{"compound": "zinc hafnium nitride ZnHfN", "space_group": "No. 72", "method": "DFT (r2SCAN)", "crystallographic density Dx [g/cm^3]": 11.44, "decomposition energy (negative if stable) [meV per atom]": 67, "cohesion energy [eV/atom]": 5.42, "N(EF) [per eV per atom]": 0.29}
{"compound": "SnIrTeSe₆", "space_group": "No. 164", "method": "r²SCAN+rVV10", "total magnetic moment per atom [μ_B/atom]": 0.0}